When monoclinic CuTe2S in Cm is calculated with rVV10, the density of states N(E) averaged over approximately EF ± 0.2 eV is 0.300 states/eV per atom and the mean magnitude of the group velocity on the Fermi surface is 6.461 10⁵ m/s.
When tetragonal GaAu2Ti3 in P4/mmm (in the Ti3Pt2Ga lattice) is calculated with DFT (r2SCAN) (remark: doubtful), the c-axis unscreened plasma energy is 3.285 eV.
We ran DFT (r2SCAN) on HgZn3S4 in Cm (at 0.5 GPa) and found that its calculated smallest valence-to-conduction band gap at the same k-point is 1.638 eV.
When tetragonal MgNa2I4 in I4/mmm is calculated with DFT (PBEsol) (remark: without LO-TO splitting), the highest optical phonon frequency at Γ is 214 cm-1.
We ran DFT (r2SCAN) on rhombohedral ordered PbS0.5Se0.5 in R-3m (remark: without LO-TO splitting) and found that its highest optical phonon frequency at Γ is 191 cm-1.
When Heusler HfCo2Sn in Fm-3m is calculated with PBEsol+DMFT, the calculated band gap is 0.00 eV.
When tetragonal ordered Mg0.5Cd0.5Te in P4/mmm is calculated with vdW-DF3-opt2, the lowest q = 0 optical phonon frequency ν_opt (minus sign if imaginary) is 38.61 cm-1.
We ran r2SCAN+D3(BJ)-ATM on ilmenite-type ZnTiO3 in R-3 (+2.4% biaxial strain in the (0001) plane) (remark: without LO-TO splitting) and found that its highest optical phonon frequency at Γ is 679 cm-1.